According to GGA-PBEsol, B3 OZn (uniaxial [001] strain of -2.4%) has a frequency of the lowest Γ-point optical mode (negative values denote imaginary frequencies) of 375.4 cm^-1. According to r2SCAN+D3(BJ)-ATM, tetragonal CsLi2RbTe2 (space group P4mm) (with the lattice vectors of CsRbLi2Se2) has a frequency of the lowest Γ-point optical mode (negative values denote imaginary frequencies) of 59.18 cm^-1, an ε∞ (isotropic average) of 4.688, an isotropically averaged refractive index n(λ → ∞) of 2.165 and a birefringence (ne − no) of -0.076.